Crystal & Space group & System & Method & Remark & Calculated bandgap [eV] & expt. \\
\hline
Ru2In3Pb & Pmna & - & HSE06 hybrid DFT & - & 0.00 & - \\
titanite-type CaGe2O5 & C2/c & +1.8% shear strain between [100] and [010] & PBEsol0 & - & 5.29 & - \\
cinnabar (mercury sulfide) & - & - & HSE06+D3 & doubtful: two programs disagree under rev-vdW-DF2 & 2.57 & band gap = 2.0 eV (red form) \\
Ge$_{5}$Ni$_{2}$Pt$_{3}$Ti$_{5}$ & C2 & - & GW (G0W0@r²SCAN) & - & 1.05 & - \\
Pd2Fe2Co3 & R3m & - & PBEsol+DMFT & - & 0.00 & - \\
GeSeTe & - & free-standing 2D crystal, strained +0.5% along both in-plane axes & MS2 & - & 0.00 & - \\
As$_{2}$BiSb$_{3}$Y$_{6}$ & C2/m & - & HSE06 hybrid DFT & - & 0.00 & - \\
Cu$_{2}$GeTe$_{4}$Zn & C2 & - & HSE06 hybrid DFT & - & 0.57 & - \\